DFT results

formula	symmetry	system	functional	remark	result
ScRhCu2	I4/mmm, no. 139	-	DFT (r2SCAN)	-	ρ(300 K) 11.9 μΩ·cm
MgCd3O4	P-43m	+1.5% uniaxial strain along [110]	DFT (r2SCAN)	-	lowest zone-center optical phonon frequency (negative if imaginary) 77.85 1/cm
NbMoPd	P4/nmm, no. 129	-	DFT (r2SCAN)	-	atomic volume 16.2 Å^3/atom
SiSSe	Ima2, no. 46	pressure: 6 GPa	HSE06+D3	-	atomic volume 21.2 Å^3/atom
In4GaAsSb4	Imm2, no. 44	+2.4% (001) biaxial strain	DFT (r2SCAN)	without LO-TO splitting	top zone-centre optical mode 201 1/cm
Mo3Ag	Immm, no. 71	-	DFT (PBEsol)	-	compression modulus 231 GPa
CsBiSeTe	R3m	-	DFT (PBEsol)	doubtful	orientationally averaged effective hole mass (harmonic average) 0.578 mₑ
Cu2SnSSe2	Cmc21, no. 36	-	DFT (PBEsol)	-	atomic volume 21.7 Å^3/atom
2H-BaNiO3	P63/mmc, no. 194	-2% [0001] uniaxial strain	DFT (r2SCAN)	-	strain-induced change in total energy 4.496 meV per atom; uniaxial stress (+ tensile, − compressive) -5.496 GPa
Mo2TaNbC4	Pmmm, no. 47	-	r2SCAN+SOC	-	density of states within about 0.2 eV of the Fermi energy 0.469 states/eV per atom
CaZrN2	R-3m, no. 166	+1% (0001) biaxial strain	DFT (PBEsol)	-	computed band-gap energy 0.41 eV
Mg2Cd2HgSeTe4	Cm, no. 8	-	DFT (PBEsol)	without LO-TO splitting	top zone-centre optical mode 277 1/cm
CaTi2Ir2	I4/mmm, no. 139	-	MACE-MPA-0 (machine-learned potential)	-	heat of formation -0.72 eV/atom
Ga3AlP4	Pmm2	-	hybrid DFT (HSE06)	doubtful: it includes the strain energy of another functional's geometry	heat of formation -0.56 eV/atom
HgSiF6	R-3, no. 148	cell parameters taken from HgGeF6	DFT (PBEsol)	-	lowest zone-center optical phonon frequency (negative if imaginary) 84.95 1/cm
ZrTiMoLi	F-43m	-	DFT (r2SCAN)	-	ρ(300 K) 29.0 μΩ·cm